Computed values

According to RPBE//r2SCAN+rVV10, the reaction O-As(NMe2)2* + H2O → O-As(NMe2)(OH)* + HNMe2 (co-reactant's ligand exchange; following O-H* + As(NMe2)3 → O-As(NMe2)2* + HNMe2; the grafted As is bonded to one O of the surface) on SiO₂(101) (α-cristobalite, 4.9 single silanols/nm²) (1.63 nm² surface cell) (remark: not checked against measurements; includes a rearrangement after desorption) has a desorption energy E_des of the gaseous product of -1.29 eV. According to ωB97M-V//r2SCAN+rVV10, pyridine adsorbed on GaN(0001), with three Cl for every four top Ga atoms (molecular adsorbate, areal density 0.95 nm⁻²) (remark: not checked against measurements; the slab has an unscreened polarization field) has an adsorption energy E_ads (negative = exothermic) of -0.46 eV. According to optB88-vdW//rev-vdW-DF2, the reaction HCl* → Cl* + H* on Ni/Si-terminated NiSi(111) precovered with 6.9 Cl per nm² (1.16 nm² cell) (remark: the same calculation in rev-vdW-DF2 missed its lab check on clean surfaces' barriers; the layer rearranges into a higher form than its reference, and a lower one may exist) has a reverse barrier height, Eb,rev, from products at infinite separation on the surface of 1.13 eV. At the harmonic transition-state theory on RPBE//rev-vdW-DF2 level, CH₃OH* → CH₃O* + H* on Mo(321) already carrying 6.3 × 10¹⁴ I adatoms/cm² (1.11 nm² surface supercell) (remark: the layer rearranges into a higher form than its reference, and a lower one may exist; any barrier to entering the layer is left out) shows a log10 of the reactive sticking probability at 300 °C, assuming no blocking by the layer of -10.5. At the LAK on r2SCAN geometries level, a Zn atom (bonded to 4 O at 1.88 to 2.06 Å) in amorphous oxide of In and Zn in the atomic ratio 1:2 (defect-free, melt-quenched sample 4) (remark: such values missed their lab check; a learned potential made the glass) shows a ⁶⁷Zn quadrupole coupling constant (C_Q) of -18.5 MHz. At the r2SCAN ΔSCF on r2SCAN+rVV10 geometries level, a C atom (in C4H9S; bonded to 2 H and 2 C; one of 2 alike) of reacted BuSH (split into C4H9S (on Ru) and H (on Ru)) on clean (110) surface of RuAl (surface concentration Γ = 1.00 nm⁻²) (remark: not checked against measurements; other products may be lower) shows a core-level C 1s binding-energy shift (relative to C bonded to 2 H and 2 C in gaseous BuSH, the lower in binding energy of 2 such, after adding the adsorbate-free surface's work function) of -1.22 eV, an initial-state part of the C 1s shift (relative to C bonded to 2 H and 2 C in gaseous BuSH, the lower in binding energy of 2 such, after adding the adsorbate-free surface's work function) of 0.86 eV and a final-state (screening) part of the C 1s shift (relative to C bonded to 2 H and 2 C in gaseous BuSH, the lower in binding energy of 2 such, after adding the adsorbate-free surface's work function) of -2.08 eV. At the r2SCAN+rVV10 level, a 4-atom magnesium cluster supported on bare β-Si₃N₄(0001) (most stable configuration found, no reaction with the surface) (remark: this method missed its lab check; an atom lies within the surface; the intact adatom is only metastable; the surface is metastable, as it has a lower form) shows an adatom detachment energy (one atom, final state an isolated adatom) of -0.14 eV. According to DFT (r2SCAN), an extra La atom in amorphous SiOₓ with x = 1.75 (charge 0, mean over cells' lowest sites) (remark: the glass is a bond-switching model) has a total magnetization of 1 Bohr magnetons.